Computed values

We ran optB88-vdW on an isolated sheet of Sn$_3$S$_2$Se$_4$ (under an in-plane biaxial strain of -0.8%) (remark: doubtful) and found that its electron affinity is 5.38 eV.
We ran GGA-PBE on an isolated sheet of ordered W$_{0.5}$Mo$_{0.5}$Te$_2$ and found that its electron affinity is 3.73 eV.